{"compound": "orthorhombic Hf3MgN", "space_group": "Cmcm, no. 63", "system": "(110) surface plane, t_film = 6.3 Å", "method": "BEEF-vdW", "vacuum work function [eV]": 3.6}
{"compound": "ScZrIn", "space_group": "P63/mmc", "system": "(10-10) surface, 8.6 Å film", "method": "HSE", "vacuum work function [eV]": 3.6}
{"compound": "orthorhombic MoTi3Si4", "space_group": "Cmc21, no. 36", "system": "(010) surface plane, t_film = 9.9 Å", "method": "HISS+SOC", "vacuum work function [eV]": 4.3}
{"compound": "SnTi2", "system": "film, in (10-10) orientation,, t ≈ 8 Å, outermost Sn atoms replaced with Ga", "method": "WC", "vacuum work function [eV]": 3.9}